Simulation summary

## ThPtGa (space group P-62m)
r2SCAN meta-GGA results
asymmetry parameter of the electric field gradient at Th: 0.04

## Pt3AuZn6 (space group P2_1/m)
r2SCAN meta-GGA results
Au-site Vzz: -9.86 ×10²¹ V/m²
asymmetry parameter of the electric field gradient at Au: 0.07
Au quadrupolar coupling magnitude: 130 MHz
position of the highest-frequency peak in the gold NQR spectrum: 65.2 MHz

## V3Sb2 (space group C2/m)
r²SCAN+SOC results
MAE per unit volume: 0.30 MJ/m³
magnetic anisotropy energy (MAE): 0.058 meV per magnetic atom
anisotropy field: 3.2 T
magnetic hardness parameter κ: 2.57
theoretical maximum energy product: 11 kJ/m³

## Bi3ScSe6 (space group P2_1/m), mobile electrons
HSE06+SOC results
thermoelectric power at 900 K and a carrier density of 1e+21 cm⁻³: -29 uV/K

## zinc silicate-II, point defect Co_{Zn}, at the defect's most favorable μ limit
r²SCAN with HSE06 band edges results
energy of formation for net charge 0 with the electron chemical potential at the VBM: 0.24 eV

## HgPaSnI6 (space group P-31c)
r²SCAN+rVV10 results
Hg-site Vzz: -0.56 ×10²¹ V/m²
asymmetry parameter of the electric field gradient at Hg: 0.00
Hg quadrupolar coupling magnitude: 5.25 MHz
position of the highest-frequency peak in the mercury NQR spectrum: 2.63 MHz

## Nb2Co2Al (space group P4/mbm)
r²SCAN+SOC results
MAE per unit volume: 0.55 MJ/m³
magnetic anisotropy energy (MAE): 0.12 meV per magnetic atom

## SrMg7Ag5 (space group Imm2)
r2SCAN meta-GGA results
electron population outside the atomic regions per formula unit: 0.10

## cubic antiperovskite Ca3GeO (space group Pm-3m), O on Ge's site
HSE06 hybrid DFT results
remark: further charges may be stable
(0/1+) defect level above the top of the valence band: 0.23 eV
(0/1+) defect level below the bottom of the conduction band: 0.25 eV

## TmOI(001) (P4/nmm) covered by TaAs(001) (I4_1md)
r²SCAN+rVV10 results
shortest distance across the interface: 3.66 Å
interfacial dipole shift: 0.12 eV

## hexagonal Laves phase MgCo2
DFT (PBEsol) results
electron-phonon mass enhancement parameter λ of minority-spin carriers: 0.91
transport EPC parameter in the minority spin channel: 0.88

## TiGeO4 (space group Cmmm), interstitial H
DD-RSH-CAM results
remark: further charges may be stable
(0/1+) defect level below the bottom of the conduction band: 0.27 eV